{"compound": "lead tin sulfide PbSnS2", "space_group": "C2/m", "system": "neutral vacant S site (site 4 of 4), 48-site supercell", "method": "hybrid DFT (HSE06)", "calculated widest gap near the Fermi level [eV]": 0.280, "measured": "undoped PbSnS2 (Pnma): optical gap = 1.05 eV"}
{"compound": "hafnium zirconium nickel antimonide Hf2ZrNi4Sb4", "space_group": "I-42m", "system": "neutral vacant Ni site, 33-site supercell", "method": "hybrid DFT (HSE06)", "calculated widest gap near the Fermi level [eV]": 0.614, "calculated gap between filled and empty levels [eV]": 0.614}